First-principles data

According to HSE06, a Ba₂SbSnP(100) slab [P2₁/m] (22.1 Å thin film) has a mean nearest-neighbour distance of 2.867 angstrom, a film thickness t from the outermost nuclear positions of 19.32 angstrom and a minimum nearest-neighbour distance of 2.562 angstrom.

At the PBEsol level, the (100) surface of KNaSmTaO5 [P4/nmm] (5.7 Å film) shows a mean nearest-neighbour distance of 2.075 angstrom, a film thickness t from the outermost nuclear positions of 4.590 angstrom and a minimum nearest-neighbour distance of 1.837 angstrom.

At the r2SCAN level, a B₅P₂AsSb₂(100) slab [C2] (3.8 Å thin film) shows a mean nearest-neighbour distance of 1.903 angstrom, a film thickness t from the outermost nuclear positions of 3.624 angstrom and a minimum nearest-neighbour distance of 1.552 angstrom.

At the r2SCAN level, the (101) surface of Ca5Zn4Ga [P4/mmm] (7.1 Å film) shows a mean nearest-neighbour distance of 2.984 angstrom, a film thickness t from the outermost nuclear positions of 7.010 angstrom and a minimum nearest-neighbour distance of 2.680 angstrom.

According to HSE06, the (11-20) surface of CsLaTe2 [R-3m] (11.7 Å film) has a mean nearest-neighbour distance of 3.318 angstrom, a film thickness t from the outermost nuclear positions of 10.12 angstrom and a minimum nearest-neighbour distance of 3.081 angstrom.

According to PBEsol, the (100) surface of VCo4Ga3 [I4/mmm] (10.0 Å film) has a mean nearest-neighbour distance of 2.391 angstrom, a film thickness t from the outermost nuclear positions of 8.563 angstrom and a minimum nearest-neighbour distance of 2.287 angstrom.

According to r2SCAN, an IrGeSe(001) slab [P2₁] (14.2 Å thin film) has a mean nearest-neighbour distance of 2.416 angstrom, a film thickness t from the outermost nuclear positions of 12.88 angstrom and a minimum nearest-neighbour distance of 2.318 angstrom.

At the PBEsol level, a Ca₃FeN₃(001) slab [Cmcm] (7.4 Å thin film) shows a mean nearest-neighbour distance of 2.008 angstrom, a film thickness t from the outermost nuclear positions of 4.963 angstrom and a minimum nearest-neighbour distance of 1.739 angstrom.

At the r2SCAN level, the (11-20) surface of MoAs [P-6m2] (10.0 Å film) shows a mean nearest-neighbour distance of 2.529 angstrom, a film thickness t from the outermost nuclear positions of 8.974 angstrom and a minimum nearest-neighbour distance of 2.484 angstrom.

According to PBEsol, a (001)-cut slab of ordered Mg₂In₂.₅Ga₀.₅ (slab thickness of about 14 Å, indexed in the ordered cell, In atoms nearest the surface replaced with Pb) has a mean nearest-neighbour distance of 3.019 angstrom, a geometric thickness (center to center of the outermost atoms) of 12.24 angstrom and a nearest-neighbour distance from a substitution site to the rest of the slab of 3.063 angstrom.

According to r2SCAN, a PtPdTe₂Se₂(010) slab [P2₁/c] (9.8 Å thin film) has a mean nearest-neighbour distance of 2.580 angstrom, a film thickness t from the outermost nuclear positions of 8.328 angstrom and a minimum nearest-neighbour distance of 2.501 angstrom.

According to r2SCAN, a Sr₂NbO₄(100) slab [I4/mmm] (4.0 Å thin film) has a mean nearest-neighbour distance of 2.050 angstrom, a film thickness t from the outermost nuclear positions of 3.888 angstrom and a minimum nearest-neighbour distance of 1.793 angstrom.

According to r2SCAN+rVV10, a 2D slab of CaMnCl₆ [C2] (2 layers thick) has a mean nearest-neighbour distance of 2.334 angstrom, a geometric thickness (center to center of the outermost atoms) of 8.370 angstrom and an average spacing between adjacent layers of 5.603 angstrom.

According to r2SCAN, a VRh₂Ga(110) slab [P4/mmm] (5.9 Å thin film) has a mean nearest-neighbour distance of 2.540 angstrom, a film thickness t from the outermost nuclear positions of 4.611 angstrom and a minimum nearest-neighbour distance of 2.464 angstrom.

According to HSE06, the (010) surface of SrCa5Se6 [C2/m] (12.6 Å film) has a mean nearest-neighbour distance of 2.901 angstrom, a film thickness t from the outermost nuclear positions of 10.75 angstrom and a minimum nearest-neighbour distance of 2.851 angstrom.

At the r2SCAN level, a SrPdZnGa₂(100) slab [I4̄m2] (4.4 Å thin film) shows a mean nearest-neighbour distance of 2.605 angstrom, a film thickness t from the outermost nuclear positions of 2.989 angstrom and a minimum nearest-neighbour distance of 2.465 angstrom.

According to r2SCAN, a hexagonal ZrO(101̄1) slab [P6̄2m] (5.2 Å thin film) has a mean nearest-neighbour distance of 2.098 angstrom, a film thickness t from the outermost nuclear positions of 4.401 angstrom and a minimum nearest-neighbour distance of 2.035 angstrom.

According to PBEsol, a ScMnRh₂(110) slab [Fm3̄m] (6.5 Å thin film) has a mean nearest-neighbour distance of 2.607 angstrom, a film thickness t from the outermost nuclear positions of 4.619 angstrom and a minimum nearest-neighbour distance of 2.549 angstrom.

According to PBEsol, a NbFeP(010) slab [Pnma] (3.6 Å thin film) has a mean nearest-neighbour distance of 2.326 angstrom, a film thickness t from the outermost nuclear positions of 2.357 angstrom and a minimum nearest-neighbour distance of 2.294 angstrom.

At the r2SCAN level, the (010) surface of MgIrP [P21/c] (5.2 Å film) shows a mean nearest-neighbour distance of 2.419 angstrom, a film thickness t from the outermost nuclear positions of 3.905 angstrom and a minimum nearest-neighbour distance of 2.243 angstrom.

According to r2SCAN, a CsKCd₂Sb₂(112̄0) slab [P3̄m1] (9.6 Å thin film) has a mean nearest-neighbour distance of 3.018 angstrom, a film thickness t from the outermost nuclear positions of 7.948 angstrom and a minimum nearest-neighbour distance of 2.658 angstrom.

At the r2SCAN level, a ZrIn₂Ga(100) slab [I4/mmm] (6.1 Å thin film) shows a mean nearest-neighbour distance of 2.887 angstrom, a film thickness t from the outermost nuclear positions of 4.361 angstrom and a minimum nearest-neighbour distance of 2.767 angstrom.

At the PBEsol level, the (101) surface of U2O2Te [I4/mmm] (3.7 Å film) shows a mean nearest-neighbour distance of 2.335 angstrom, a film thickness t from the outermost nuclear positions of 2.125 angstrom and a minimum nearest-neighbour distance of 2.164 angstrom.

According to r2SCAN, a Sc₆IrAs₂(101̄0) slab [P6̄2m] (19.0 Å thin film) has a mean nearest-neighbour distance of 2.758 angstrom, a film thickness t from the outermost nuclear positions of 17.42 angstrom and a minimum nearest-neighbour distance of 2.603 angstrom.